Ti substituting for Al at the Σ7 (321)[-111] symmetric tilt grain boundary in CsCl-type NiAl (1.09 solute atoms per nm²) was studied in r2SCAN (remark: not checked against measurements), where its most-stable-site segregation energy, bulk NiAl same-site reference, negative when bound equals -0.35 eV.